AlAsO4 (aluminium arsenate) (No. 20), -2% biaxial strain in the (001) plane; BLYP; calculated band gap: 4.38 eV
Fe4PtPd (F-43m); MACE-MPA-0 (machine-learned potential); lowest optical phonon at the zone centre (negative if imaginary): 105.4 cm⁻¹
F6IRb (No. 166); AM05; hole mass (harmonic mean over directions): 4.022 m_e
CaNiO2 (P4/mmm); DFT (r2SCAN); density: 4.776 g/cm³; mean distance to the nearest neighbour: 2.031 Å; lattice constant a: 3.767 Å; lattice constant c: 3.204 Å; mean distance from the Ni site to its 4 nearest neighbours: 1.883 Å
O8PtS2 (No. 12); rev-vdW-DF2; calculated band gap: 1.71 eV
copper(II) aluminate spinel, +1% uniaxial strain along [111], other dimensions held; DFT-PBEsol; density of states within about 0.4 eV of the Fermi level: 0.487 states/eV per atom; spin polarisation near the Fermi level: -69.33 %; largest spin moment on one atom: 0.633 μB; energy relative to the unstrained cell: 0.732 meV/atom; uniaxial stress, positive in tension: 2.960 GPa
Nb3ReS6Se2 (No. 44); DFT (LDA) (remark: doubtful: it includes the strain energy of another functional's geometry); formation energy: -1.09 eV/atom
AgO6V2 (No. 2); LDA+U; magnetic moment: 0.05 μB/atom
BaBiKTe3 (No. 11); PET-MAD-S 1.6 (machine-learned potential) (remark: without LO-TO splitting); highest zone-center phonon: 133 cm-1
Al2As3Bi3Ga4 (No. 156); DFT-PBEsol; bulk modulus: 52 GPa
CoFeNi5Pd4 (No. 8); DFT-PBEsol; lattice constant a: 13.10 Å; lattice constant b: 3.648 Å; lattice constant c: 5.790 Å; density: 10.38 g/cm³; mean distance to the nearest neighbour: 2.480 Å; β of the conventional cell: 105.3 °
IrGe (P63/mmc); DFT-PBEsol; density of states within about 0.2 eV of the Fermi level: 0.359 states/eV per atom; mean Fermi velocity: 8.349 10⁵ m/s; energy relative to the Pnma structure: 66.87 meV/atom